DFT results

| Compound | Space group | Theory | Cell volume per atom [Å3/atom] |
|---|---|---|---|
| Nb2Mo2AgCu3 | P4mm | GGA-PBEsol | 14.9 |